Computed values

1. Sc3Pt5 [#65]: DFT-r2SCAN mean net atomic charge of Sc from Bader analysis 1.69 e, mean net atomic charge of Pt from Bader analysis -1.01 e
2. MgSb2 [#71]: r2SCAN+rVV10 worst-axis resistivity scaling figure of merit ρ_0 × λ 19.5 ×10⁻¹⁶ Ω m²